Simulation summary

Calculations on Hf3Zn4Ge2 in P-62m with r2SCAN yield a ΔHf of -0.36 eV atom⁻¹.
When NbCo3 (phase not stated) is measured, the formation enthalpy is -14.1 kcal/mol, or -0.153 eV/atom (298 K). With r2SCAN, we obtain for NbCo3 in P63/mmc a ΔHf of -0.02 eV atom⁻¹.
With HSE06+D3, we obtain for UO2I2 in Cmmm a ΔHf of -2.05 eV atom⁻¹.
With r2SCAN, we obtain for ZrCo4Cu in F-43m a ΔHf of -0.10 eV atom⁻¹.
Calculations on Hg3Re2O8S2 in Cmce with HSE06 yield a ΔHf of -1.13 eV atom⁻¹.
With r2SCAN+U, we obtain for MnAs2O4 in P21 a ΔHf of -1.59 eV atom⁻¹.
With r2SCAN+U, we obtain for Ti8O11 in Cm a ΔHf of -2.98 eV atom⁻¹.
With PBE, we obtain for ordered Cd0.2Zn0.8S in I-4 a ΔHf of -0.78 eV atom⁻¹.
Experiment gives MnAs (kaneite, P63/mmc) a formation enthalpy of -57.3 kJ/mol, or -0.297 eV/atom (single crystal, 298.15 K). Calculations on manganese arsenide (MnAs) in I4/mmm with r2SCAN yield a ΔHf of -0.29 eV atom⁻¹.
With PBE, we obtain for LuAl in Cmcm a ΔHf of -0.37 eV atom⁻¹.
Calculations on Li6AsF3 in Cmcm with r2SCAN yield a ΔHf of -2.17 eV atom⁻¹.
With r2SCAN, we obtain for AgF4 in Fdd2 a ΔHf of -0.89 eV atom⁻¹.
Calculations on Pb2TiMoO7 in Ima2 with r2SCAN yield a ΔHf of -2.11 eV atom⁻¹.
Calculations on TlFe(SO4)2 in R-3 with r2SCAN yield a ΔHf of -1.50 eV atom⁻¹.
Calculations on LaLu3O6 in R3 with r2SCANh yield a ΔHf of -3.79 eV atom⁻¹.
Calculations on NaPt2BeAs in I4/mmm with r2SCAN+rVV10 yield a ΔHf of -0.58 eV atom⁻¹.
With r2SCAN+U+rVV10, we obtain for CsCoI4 in P-1 a ΔHf of -0.71 eV atom⁻¹.
With r2SCAN, we obtain for Co2PdBe2 in I4/mmm a ΔHf of -0.28 eV atom⁻¹.
With r2SCAN, we obtain for LiMn6Ge6 in P6/mmm a ΔHf of -0.16 eV atom⁻¹.
Calculations on RbTl2GaF6 in Fm-3m with r2SCAN yield a ΔHf of -2.56 eV atom⁻¹.
With r2SCAN, we obtain for Fe2RhGe in F-43m a ΔHf of -0.22 eV atom⁻¹.
With PBE, we obtain for Fe2Co in I4/mcm a ΔHf of 0.20 eV atom⁻¹.
Calculations on NaLi(N3)2 in C2/m with r2SCAN yield a ΔHf of -0.14 eV atom⁻¹.
Calculations on RaTiF6 in Fm-3m with HSE06 yield a ΔHf of -3.79 eV atom⁻¹.
Calculations on KCdP in P63/mmc with r2SCAN+rVV10 yield a ΔHf of -0.47 eV atom⁻¹.
With r2SCAN, we obtain for Rb2KInF6 in I4/m a ΔHf of -2.99 eV atom⁻¹.
With r2SCAN, we obtain for LaNiH7 in P63/mmc a ΔHf of -0.29 eV atom⁻¹.
Calculations on K3TaSe4 in I-43m (no spin) with r2SCAN yield a ΔHf of -1.32 eV atom⁻¹.
Calculations on LaAuS in Pnma with r2SCAN+rVV10 yield a ΔHf of -1.56 eV atom⁻¹.
Calculations on ordered Cs0.5Rb0.5Au in P-62m with PBE yield a ΔHf of -0.29 eV atom⁻¹.
With r2SCAN, we obtain for Sc2NiIr5B2 in P4/mbm a ΔHf of -0.63 eV atom⁻¹.
Calculations on lithium tetrafluoronickelate(II) (Li2NiF4) in P1 with r2SCAN yield a ΔHf of -2.75 eV atom⁻¹.